crystal	symmetry	system	experiment	method	remark	result
Li2GeS3	Cc	-	-	r2SCAN+rVV10	-	shear modulus G 17 GPa; modulus of elasticity 45 GPa
SrGeO3	P-1	temperature: 300	-	HSE06	-	largest eigenvalue of the κl tensor at 300 K (HSE06 + BTE) 2.21 W/(m·K); isotropic average of κl at 300 K in the absence of isotopic disorder (HSE06 Boltzmann transport calculation) 1.84 W/(m·K); HSE06-BTE ratio of four-phonon to total scattering for heat-conducting modes at T = 300 K 7.3 %; Λ at κ_cum/κL = 0.5 (HSE06 phonon BTE, 300 K) 23.7 nm; κL along a at 300 K (HSE06, BTE) 1.70 W/(m·K); κph,b (300 K, HSE06 BTE) 1.81 W/(m·K)
Ti2Al4C5	R-3m	-	-	r2SCAN	-	rms Fermi velocity 3.91 10⁵ m/s; a-axis plasma frequency 3.11 eV; Drude plasma frequency for E ∥ b 3.11 eV; unscreened plasma frequency along c 0.77 eV
alpha-Zn2V2O7	-	-	-	Boltzmann equation in r2SCAN	-	proportion of κL due to wave-like phonon tunnelling at 300 K (Boltzmann equation, r2SCAN) 23.43 %; κL anisotropy (max/min) at 300 K from the r²SCAN phonon BTE 1.34; lowest directional κL at 300 K (r2SCAN, phonon BTE) 2.06 W/(m·K); mean phonon Γ/ω at 300 K (r2SCAN BTE) 4.23 %; orientation-averaged phonon thermal conductivity at 300 K from r²SCAN Boltzmann transport calculations 2.40 W/(m·K)
Be5Te3Se2	I-4m2	-	-	r2SCAN+rVV10	-	κ_lat along the a axis at 300 K from the phonon Boltzmann equation in r2SCAN 44.35 W/(m·K); r2SCAN lattice thermal conductivity κL in the b direction at 300 K from the phonon Boltzmann equation 44.35 W/(m·K); c-axis lattice thermal conductivity at 300 K from the Boltzmann transport equation with r2SCAN 23.38 W/(m·K); cutoff MFP giving half of the total lattice thermal conductivity at 300 K by the BTE with the r2SCAN meta-GGA 120.9 nm; lattice contribution to the thermal conductivity at 300 K (directional average, single isotope per element, r2SCAN + BTE) 52.23 W/(m·K); four-phonon (4ph) share of scattering among the phonons responsible for heat transport at 300 K from the Peierls–Boltzmann equation in r2SCAN 6.6 %
CeZnGe	P63/mmc	-	-	r2SCAN	-	density ρ 6.91 g/cm³; E_compound − E_competing phases -79 meV/atom; crystal binding energy relative to isolated atoms 3.85 eV/atom; electronic density of states at the Fermi level N(EF) 0.28 per eV per atom
TlPd2S3	P-3m1	-	-	r2SCAN	-	magnetic moment 0.0 μ_B/atom
MgSn	P4/mmm	(212) surface plane	-	r2SCAN	-	work function φ 3.9 eV
Sc6WO12	R-3	-	formation enthalpy = -6577.2 kJ/mol, or -3.5878 eV/atom	r2SCAN	-	E_form -3.6 eV/atom
AgMgInSe3	C222	-	-	HSE06	-	calculated Eg 1.5 eV
Zr8O3N	P2/m	temperature: 300	-	r2SCAN	without scattering by electrons; metallic, and in good metals electrons carry most of the heat; the lattice part leaves out scattering by electrons, so may be too high	lattice contribution to the thermal conductivity at 300 K, maximized over direction (Boltzmann equation, r2SCAN functional) 20.99 W/(m·K); lattice contribution to the thermal conductivity at 300 K (directional average, single isotope per element, r2SCAN + BTE) 21.21 W/(m·K); κ_lat along the a axis at 300 K from the phonon Boltzmann equation in r2SCAN 19.71 W/(m·K); r2SCAN lattice thermal conductivity κL in the b direction at 300 K from the phonon Boltzmann equation 20.99 W/(m·K); c-axis lattice thermal conductivity at 300 K from the Boltzmann transport equation with r2SCAN 16.76 W/(m·K)
AlSb	F-43m	-	thermal conductivity = 60 W/(m K) (298 K, undoped)	Boltzmann equation in r2SCAN	-	proportion of κL due to wave-like phonon tunnelling at 300 K (Boltzmann equation, r2SCAN) 0.41 %; κL anisotropy (max/min) at 300 K from the r²SCAN phonon BTE 1.00; lowest directional κL at 300 K (r2SCAN, phonon BTE) 61.27 W/(m·K); mean phonon Γ/ω at 300 K (r2SCAN BTE) 0.17 %; lattice thermal conductivity (κxx + κyy + κzz)/3 at 300 K in r2SCAN 61.3 W/(m·K)
Hf2GaN	P63/mmc	-	-	r2SCAN	-	density ρ 11.90 g/cm³; E_compound − E_competing phases 46 meV/atom; crystal binding energy relative to isolated atoms 6.30 eV/atom; electronic density of states at the Fermi level N(EF) 0.29 per eV per atom
spiroffite (Mn2Te3O8)	-	-	-	HSE06, on the structure from r2SCAN+U	-	optical permittivity ε_opt 3.75
ZrRh	Cmcm	-	-	r2SCAN with the coupling to phonons	-	Sommerfeld coefficient γ (r2SCAN, SOC-corrected where applicable) 2.35 mJ/(mol K²)
La3Au8Al3	Immm	-	-	linear response in r2SCAN	-	EPC constant λ 0.54